According to r2SCAN+rVV10, barium bismuth fluoride (BaBi$_2$F$_{12}$) (space group P1, #1) has an elastic modulus c$_{45}$ of 1.1 GPa, an elastic modulus c$_{46}$ of 1.5 GPa and an elastic modulus c$_{56}$ of 2.7 GPa.

At the DFT-r2SCAN level, CaBi2O5 (space group Pbca) shows an elastic modulus c$_{11}$ of 162 GPa, an elastic modulus c$_{12}$ of 54.9 GPa, an elastic modulus c$_{13}$ of 55.0 GPa, an elastic modulus c$_{22}$ of 130 GPa, an elastic modulus c$_{23}$ of 60.2 GPa and an elastic modulus c$_{33}$ of 108 GPa.

At the DFT-r2SCAN level, YTiAu$_4$ intermetallic (space group P4/mmm, #123) shows an elastic modulus c$_{11}$ of 151 GPa, an elastic modulus c$_{12}$ of 127 GPa, an elastic modulus c$_{13}$ of 100 GPa, an elastic modulus c$_{33}$ of 228 GPa, an elastic modulus c$_{44}$ of 43.4 GPa and an elastic modulus c$_{66}$ of 88.9 GPa.

According to r2SCAN+U, SnMnLaCaO$_6$ (space group P1, #1) has an elastic modulus c$_{11}$ of 255 GPa, an elastic modulus c$_{12}$ of 109 GPa, an elastic modulus c$_{13}$ of 112 GPa, an elastic modulus c$_{22}$ of 238 GPa, an elastic modulus c$_{23}$ of 106 GPa and an elastic modulus c$_{33}$ of 279 GPa.

According to r2SCAN+U, CoLa$_2$GeO$_6$ (space group P2$_1$/c, #14) has an elastic modulus c$_{46}$ of 2.8 GPa.

At the DFT-r2SCAN level, MnFeNi$_4$ intermetallic (space group C2/m, #12) shows an elastic modulus c$_{46}$ of -3.2 GPa.

According to DFT-r2SCAN, Ti$_5$MnAl$_2$ intermetallic (space group I4/mmm, #139) has an elastic modulus c$_{11}$ of 199 GPa, an elastic modulus c$_{12}$ of 28.5 GPa, an elastic modulus c$_{13}$ of 68.7 GPa, an elastic modulus c$_{33}$ of 158 GPa, an elastic modulus c$_{44}$ of 48.1 GPa and an elastic modulus c$_{66}$ of 40.3 GPa.

According to r2SCAN+rVV10, C$_{20}$H$_{20}$N$_4$O$_{18}$Tb$_2$ (space group P$\bar{1}$, #2) has an elastic modulus c$_{45}$ of 1.6 GPa, an elastic modulus c$_{46}$ of 3.1 GPa and an elastic modulus c$_{56}$ of -0.5 GPa.